Task: estimate the r²SCAN result for CrLiO$_3$F (C2/m, monoclinic).
Answer: energy of formation -2.12 eV per atom

Task: estimate the r2SCAN+rVV10 result for Pb$_2$SICl (P3m1, trigonal).
Answer: energy of formation -0.85 eV per atom

Q: What does r2SCAN+rVV10 give for KCaAt3 (Cmcm)?
A: The energy of formation is -1.54 eV per atom.

Q: What does r2SCAN+rVV10 give for Ag$_2$BrClF (C2/m, monoclinic)?
A: The energy of formation is -0.75 eV per atom.